[r²SCAN] scandium zirconium nitride ScZr3N (space group Pm-3m): shear modulus = 63.9 GPa, Young's modulus E = 164 GPa, negative ratio of transverse to axial strain = 0.29, calculated density = 5.80 g/cm3, bulk modulus = 128 GPa, elastic anisotropy index Aᵁ = 0.36
[r²SCAN] copper cobalt sulfide CuCo4S8 (space group F-43m): shear modulus = 28.4 GPa, Young's modulus E = 76.7 GPa, negative ratio of transverse to axial strain = 0.35, calculated density = 4.49 g/cm3, bulk modulus = 85.7 GPa, elastic anisotropy index Aᵁ = 0.16
[r²SCAN] Ba2Zn2Ga3 intermetallic (space group C2/m): shear modulus = 19.1 GPa, Young's modulus E = 48.8 GPa, negative ratio of transverse to axial strain = 0.28, calculated density = 5.44 g/cm3, bulk modulus = 36.0 GPa, elastic anisotropy index Aᵁ = 1.1
[r²SCAN] LaYAu3 intermetallic (space group Cmcm): shear modulus = 19.0 GPa, Young's modulus E = 52.9 GPa, negative ratio of transverse to axial strain = 0.39, calculated density = 11.2 g/cm3, bulk modulus = 78.2 GPa, elastic anisotropy index Aᵁ = 1.3